formula; symmetry; theory; result; experiment
Sr2Ca3O5; Pmmn; r²SCAN; "mass per unit volume 4.12 g cm⁻³; ΔE vs. competing phases 28 meV/atom; atomization energy per atom 5.50 eV per atom"; -
Ba2GaO3; P2_1; r²SCAN; "mass per unit volume 5.42 g cm⁻³; atomization energy per atom 5.07 eV per atom"; -
Ba2Ag4O3; R-3m; r²SCAN; "mass per unit volume 6.55 g cm⁻³; ΔE vs. competing phases 228 meV/atom; atomization energy per atom 3.81 eV per atom; electronic DOS g(EF) 0.58 per eV per atom"; -
LuCuO3; Cmc2_1; r²SCAN+U; mass per unit volume 8.05 g cm⁻³; -
Be7C2N2; P-4m2; r²SCAN+rVV10; "mass per unit volume 2.56 g cm⁻³; atomization energy per atom 5.39 eV per atom"; -
RbAu; P6_3/mmc; r²SCAN; "mass per unit volume 6.63 g cm⁻³; ΔE vs. competing phases 67 meV/atom; atomization energy per atom 2.34 eV per atom; electronic DOS g(EF) 0.09 per eV per atom"; RbAu (CsCl type, Pm-3m): density 6.78 g/cm³
Zr3Co3GaSi2; P-62m; r²SCAN; "mass per unit volume 6.93 g cm⁻³; ΔE vs. competing phases 30 meV/atom; atomization energy per atom 5.51 eV per atom; electronic DOS g(EF) 0.19 per eV per atom"; -
Co2NiPd; P4/mmm; r²SCAN; "mass per unit volume 9.87 g cm⁻³; atomization energy per atom 4.51 eV per atom; electronic DOS g(EF) 0.691 per eV per atom"; -
Lu2NiO5; P2_1/c; r²SCAN+U; "mass per unit volume 9.41 g cm⁻³; ΔE vs. competing phases 104 meV/atom"; -
CaSiAs2S6; P1; r²SCAN; "mass per unit volume 2.62 g cm⁻³; ΔE vs. competing phases 40 meV/atom; atomization energy per atom 3.80 eV per atom"; -
Fe2O3·2H2O; C2; r²SCAN+U+rVV10; "mass per unit volume 2.80 g cm⁻³; ΔE vs. competing phases 128 meV/atom"; -
Co3Rh5; P-4m2; r²SCAN; "mass per unit volume 10.71 g cm⁻³; ΔE vs. competing phases 235 meV/atom; atomization energy per atom 4.96 eV per atom; electronic DOS g(EF) 1.00 per eV per atom"; -
RbRa4B3N6; Im-3m; r²SCAN; "mass per unit volume 6.42 g cm⁻³; ΔE vs. competing phases -3 meV/atom; atomization energy per atom 4.87 eV per atom"; -
Cs2SbH; Cmcm; r²SCAN+rVV10; "mass per unit volume 4.24 g cm⁻³; atomization energy per atom 2.16 eV per atom"; -
ZnSc2S4; Fd-3m; r²SCAN; "mass per unit volume 3.26 g cm⁻³; ΔE vs. competing phases 3 meV/atom; atomization energy per atom 4.88 eV per atom"; -
V2AlAs3; P2_1; r²SCAN+rVV10; "mass per unit volume 5.41 g cm⁻³; ΔE vs. competing phases 88 meV/atom; atomization energy per atom 4.36 eV per atom; electronic DOS g(EF) 0.22 per eV per atom"; -
LiMnMoO4F; C2/c; r²SCAN; "mass per unit volume 3.79 g cm⁻³; ΔE vs. competing phases 86 meV/atom; atomization energy per atom 5.16 eV per atom"; -
FeOs2Al2; I4/mmm; r²SCAN; "mass per unit volume 11.98 g cm⁻³; ΔE vs. competing phases 77 meV/atom; atomization energy per atom 5.92 eV per atom; electronic DOS g(EF) 0.19 per eV per atom"; -
SnIrS4; P2_1/m; r²SCAN+rVV10; "mass per unit volume 6.26 g cm⁻³; ΔE vs. competing phases 8 meV/atom; atomization energy per atom 4.41 eV per atom"; -
Bi2RuO5; C2/c; r²SCAN+rVV10; "mass per unit volume 9.78 g cm⁻³; ΔE vs. competing phases 82 meV/atom; atomization energy per atom 4.48 eV per atom"; -
Co2PtS3; P-4m2; r²SCAN+rVV10; "mass per unit volume 6.38 g cm⁻³; ΔE vs. competing phases 24 meV/atom; atomization energy per atom 4.71 eV per atom"; -
ZnPtO2; P42/mmc; r²SCAN; "mass per unit volume 9.79 g cm⁻³; ΔE vs. competing phases 98 meV/atom; atomization energy per atom 4.19 eV per atom"; -
SrNiC; Cmce; r²SCAN; "mass per unit volume 4.74 g cm⁻³; ΔE vs. competing phases 55 meV/atom; atomization energy per atom 4.79 eV per atom; electronic DOS g(EF) 0.32 per eV per atom"; -
Nb3Ag5; P4/nmm; r²SCAN; "mass per unit volume 9.63 g cm⁻³; ΔE vs. competing phases 29 meV/atom; atomization energy per atom 4.18 eV per atom; electronic DOS g(EF) 0.67 per eV per atom"; -
WMn4Fe; Cmmm; r²SCAN; "mass per unit volume 9.38 g cm⁻³; ΔE vs. competing phases 133 meV/atom; atomization energy per atom 4.12 eV per atom; electronic DOS g(EF) 0.72 per eV per atom"; -
AlRuO4; P-42_1m; r²SCAN; "mass per unit volume 5.44 g cm⁻³; ΔE vs. competing phases -9 meV/atom; atomization energy per atom 5.53 eV per atom"; -
Bi2NbO5; P2; r²SCAN+rVV10; "mass per unit volume 8.06 g cm⁻³; ΔE vs. competing phases 123 meV/atom; atomization energy per atom 5.19 eV per atom"; -
Ge2As2Te5; P-3m1; r²SCAN+D4; "mass per unit volume 6.02 g cm⁻³; ΔE vs. competing phases 17 meV/atom"; density 6.3 g/cm³ (trigonal, X-ray density)
ZnPdScF7; P-1; r²SCAN; "mass per unit volume 4.40 g cm⁻³; ΔE vs. competing phases 21 meV/atom; atomization energy per atom 4.46 eV per atom"; -
Mg4In2O6(O2); P2_1/c; r²SCAN; "mass per unit volume 5.13 g cm⁻³; ΔE vs. competing phases 94 meV/atom; atomization energy per atom 4.72 eV per atom"; -
NaMg2AlS4; I-4; r²SCAN+rVV10; "mass per unit volume 2.08 g cm⁻³; ΔE vs. competing phases 78 meV/atom; atomization energy per atom 4.08 eV per atom"; -
NiOs2O6; P4_2/mnm; r²SCAN+U; mass per unit volume 9.24 g cm⁻³; -